Calculated properties

Calculations on carbon in-diffusion at the stepped Rh(211) surface (1.4 C nm⁻², initial state: lowest-energy site ≤ 2.15 Å deep, final state: lowest-energy site 2.15–4.3 Å deep) with rev-vdW-DF2 (remark: this method missed its lab check) yield a zero-point-exclusive overall barrier height of 2.06 eV, a ΔE_ZPE (transition state minus initial state) of 0 eV and a preexponential factor A at 300 °C of 6.4e+12 s⁻¹.